Calculated properties

## SiO2 on Si(001), Si atom (bonded to 1 F at 1.59 Å, 1 O at 1.64 Å and 2 Si at 2.33 to 2.37 Å; bonded to the added F; 0.8 Å into the Si from the interface) at a regular Si-Si bond with added 2 F (charge 0; 1.1 Å into the amorphous SiO2 from the interface) in a stack
HSE06 ΔSCF results
remark: atoms' shifts narrowly missed their lab check; one small model of the interface; atoms move off their sites; the frozen core made Si's shifts 12% too large in test molecules
Si 2p core-level shift relative to the mean binding energy inside defect-free Si: 2.00 eV

## SiO₂/4H-SiC structure (polar faces) after nitridation, Si atom (bonded to 2 O at 1.57 to 1.61 Å, 1 H at 1.67 Å and 1 N at 1.68 Å; bonded to the added H; 1.5 Å into the amorphous SiO2 from the interface at the Si face (0001) of 4H-SiC) at an O vacancy with added H (charge +1; 0.8 Å into the amorphous SiO2 from the interface at the Si face (0001) of 4H-SiC) in a stack
HSE06 ΔSCF results
remark: atoms' shifts narrowly missed their lab check; one small model of the interface; a lower structure may be missing; the frozen core made Si's shifts 12% too large in test molecules; includes this model's interface dipole
Si 2p CLS vs. the mean BE inside defect-free 4H-SiC: 2.79 eV